{"compound": "the gas-phase reaction WO2(OiPr)2 → WO2(OH)(OiPr) + propene", "method": "PBE0-D3(BJ)", "remark": "not checked against measurements", "one-step enthalpy of the transition state relative to the reactants at 298 K [kJ/mol]": 208.4, "entropy of activation at 298 K and 1 bar (one step) [J/(mol K)]": 13}
{"compound": "the gas-phase protolysis SiH2I2 + HCOOH → SiHI2OCHO + H2", "method": "ωB97M-V//ωB97X-D3(BJ)", "remark": "this method missed its lab check on activation energies", "enthalpy of the singlet transition state relative to the separated reactants at 298 K [kJ/mol]": 90.3}